CaPd4Sn2 (I4/mcm) by HSE06 → density of states N(E) averaged over approximately E_F ± 0.4 eV 0.307 states/eV per atom
LaAu4ZnAl2 (R-3m, no. 166) by optB88-vdW → density of states N(E) averaged over approximately E_F ± 0.4 eV 0.396 states/eV per atom
1T-PdTe2, Sb incorporated on the Pd sublattice, sublattice concentration 1/9 by r2SCAN+rVV10 (remark: doubtful) → density of states N(E) averaged over approximately E_F ± 0.4 eV 0.434 states/eV per atom
A15 Nb3Sn, Mg incorporated on the Sn sublattice, sublattice concentration 1/8 by vdW-DF3-opt2 → density of states N(E) averaged over approximately E_F ± 0.4 eV 1.178 states/eV per atom
CaRh2Ge2 (I4/mmm, no. 139) by HSE06 → density of states N(E) averaged over approximately E_F ± 0.4 eV 0.249 states/eV per atom
HfW2TiSi4 (Pm, no. 6) by LDA → density of states N(E) averaged over approximately E_F ± 0.4 eV 0.454 states/eV per atom
SnGe3 (Cm, no. 8), B incorporated on the Ge sublattice (site 10 of 12), sublattice concentration 1/36 by HSE06 → density of states N(E) averaged over approximately E_F ± 0.4 eV 0.087 states/eV per atom
Fe3GaAl2 (P4/mmm, no. 123) by HSE06 → density of states N(E) averaged over approximately E_F ± 0.4 eV 0.318 states/eV per atom, highest spin moment of any atom 2.500 Bohr magnetons
In4La2PtLi (Pm, no. 6) by PBEsol → density of states N(E) averaged over approximately E_F ± 0.4 eV 0.604 states/eV per atom
CoSeS (P213, no. 198), Te incorporated on the S sublattice, sublattice concentration 1/8 by GAM → density of states N(E) averaged over approximately E_F ± 0.4 eV 0.783 states/eV per atom
ScCu2O4 (C2/c, no. 15), La incorporated on the Sc sublattice, sublattice concentration 1/4 by HSE06 → density of states N(E) averaged over approximately E_F ± 0.4 eV 0.000 states/eV per atom, total magnetic moment per cell 4 Bohr magnetons, highest spin moment of any atom 0.706 Bohr magnetons
Ca2Ru2O7 (I41/amd), Pb substituting for Ru, 1 in 8 by r2SCAN → density of states N(E) averaged over approximately E_F ± 0.4 eV 0.661 states/eV per atom
Mo2CrPtN (P4/mmm, no. 123), neutral Cr on the Mo site, 30-atom simulation cell by r2SCAN (remark: doubtful) → density of states N(E) averaged over approximately E_F ± 0.4 eV 0.702 states/eV per atom, near-E_F spin polarization -0.86 %, total magnetic moment per cell 8.914 Bohr magnetons, highest spin moment of any atom 2.514 Bohr magnetons
BaPtBiO6 (P312, no. 149), neutral O self-interstitial, 27-atom simulation cell by r2SCAN+D3(BJ)-ATM → density of states N(E) averaged over approximately E_F ± 0.4 eV 0.572 states/eV per atom
PtAuAl2 (P21/c, no. 14) by MS1 → density of states N(E) averaged over approximately E_F ± 0.4 eV 0.228 states/eV per atom
CsCl-type RhIn (Pm-3m, no. 221), Ni incorporated on the Rh sublattice, 12.5% Ni-doped by PBEsol → density of states N(E) averaged over approximately E_F ± 0.4 eV 0.530 states/eV per atom